According to optB88-vdW//rev-vdW-DF2, the reaction NH* + O* → OH* + N* on Mo(110) (remark: the same calculation in rev-vdW-DF2 missed its lab check) has a reaction barrier referenced to the separately adsorbed reactants of 1.65 eV.